LiBeAs (P4/nmm, tetragonal)
functional: a learned potential, harmonic, on a structure that the potential relaxed and DFT didn't
MLIP-predicted lowest ω_opt(Γ) (< 0 if imaginary): 119 cm-1
highest Γ-point phonon frequency without LO-TO splitting (machine-learning potential): 579 cm-1
lowest cell-doubling zone-boundary phonon frequency (MLIP, imaginary modes shown as negative): 61 cm-1
imaginary soft-mode frequency from an ML potential (most negative value, 0 if none): 0 cm-1
phonon ω_max (MLIP): 582 cm-1
average phonon frequency from a machine-learning interatomic potential: 287 cm-1

PbSi3O8 (P3_221, trigonal)
functional: HSE
net magnetic moment μ: 0.00 μB/atom

Zr2GeSi3 (Pmmn, orthorhombic)
functional: r²SCAN
smallest principal value of the phonon-limited resistivity tensor at room temperature: 13.74 μΩ·cm

Li2Pd2Ge (Immm, orthorhombic), no spin
functional: r²SCAN
V/N: 15.8 Å³/atom